Zn11CuZr in C2/m, monoclinic by r²SCAN => field gradient Vzz (Zr) -1.30 ×10²¹ V/m², field gradient's asymmetry (Zr) 0.11, quadrupole coupling size (Zr) 5.53 MHz, highest NQR line (Zr) 1.65 MHz, field gradient Vzz (Cu) -1.17 ×10²¹ V/m², field gradient's asymmetry (Cu) 0.53
NiPm6Si2S14 in P3, trigonal by r²SCAN => field gradient Vzz (Ni) 0.81 ×10²¹ V/m², field gradient's asymmetry (Ni) 0.00, quadrupole coupling size (Ni) 3.18 MHz, highest NQR line (Ni) 1.59 MHz
ThTl2I4Br2 in C2/m, monoclinic by r2SCAN+rVV10 => field gradient Vzz (I) -7.43 ×10²¹ V/m², field gradient's asymmetry (I) 0.29, quadrupole coupling size (I) 124 MHz, highest NQR line (I) 36.5 MHz, field gradient Vzz (Br) 2.63 ×10²¹ V/m², field gradient's asymmetry (Br) 0.33
NiU3O10 in P-1 by r2SCAN+U => field gradient Vzz (Ni) 4.54 ×10²¹ V/m², field gradient's asymmetry (Ni) 0.03, quadrupole coupling size (Ni) 17.8 MHz, highest NQR line (Ni) 8.88 MHz
NiMgBaF6 in P-31c, trigonal by r2SCAN+U => field gradient Vzz (F) 4.41 ×10²¹ V/m², field gradient's asymmetry (F) 0.75
VHfMg2O6 in P1, triclinic by r2SCAN+U => field gradient Vzz (Hf) 15.6 ×10²¹ V/m², field gradient's asymmetry (Hf) 0.26, quadrupole coupling size (Hf) 1270 MHz, highest NQR line (Hf) 270 MHz, field gradient Vzz (V) 7.93 ×10²¹ V/m², field gradient's asymmetry (V) 0.09
Ba4PSe2Br in P2/m, monoclinic by r2SCAN+rVV10 => field gradient Vzz (P) 0.93 ×10²¹ V/m², field gradient's asymmetry (P) 0.08, field gradient Vzz (Br) -3.35 ×10²¹ V/m², field gradient's asymmetry (Br) 0.23, quadrupole coupling size (Br) 25.0 MHz, highest NQR line (Br) 12.6 MHz
Pd2Si3 in P6_3/mmc, hexagonal by r²SCAN => field gradient Vzz (Pd) -1.52 ×10²¹ V/m², field gradient's asymmetry (Pd) 0.00, quadrupole coupling size (Pd) 24.2 MHz, highest NQR line (Pd) 7.27 MHz
VO(SeO3)·H2O in P-1, triclinic by r2SCAN+U+rVV10 => field gradient Vzz (V) 1.48 ×10²¹ V/m², field gradient's asymmetry (V) 0.06, quadrupole coupling size (V) 1.86 MHz, highest NQR line (V) 0.399 MHz, field gradient Vzz (Se) -35.8 ×10²¹ V/m², field gradient's asymmetry (Se) 0.12
CrWO4 in Cmmm by r2SCAN+U => field gradient Vzz (Cr) -2.86 ×10²¹ V/m², field gradient's asymmetry (Cr) 0.73, quadrupole coupling size (Cr) 10.4 MHz, highest NQR line (Cr) 5.64 MHz, field gradient Vzz (W) 9.94 ×10²¹ V/m², field gradient's asymmetry (W) 0.71
Sc2SiSe in R-3m, rhombohedral by r²SCAN => field gradient Vzz (Se) -0.37 ×10²¹ V/m², field gradient's asymmetry (Se) 0.00
Au2NiTi in Pmmn, orthorhombic by r²SCAN => field gradient Vzz (Ti) -1.34 ×10²¹ V/m², field gradient's asymmetry (Ti) 0.68, quadrupole coupling size (Ti) 8.00 MHz, highest NQR line (Ti) 1.63 MHz, field gradient Vzz (Ni) 3.44 ×10²¹ V/m², field gradient's asymmetry (Ni) 0.52